Simulation summary

[LAK on r²SCAN geometries] a-InGaZnO4 obtained at a quenching rate of 270 K ps⁻¹, Zn atom (bonded to 5 O at 1.95 to 2.31 Å), quenched, defect-free, sample ID 7 (remark: such values missed their lab check; a learned potential made the glass): ⁶⁷Zn NQCC (C_Q) = -13.8 MHz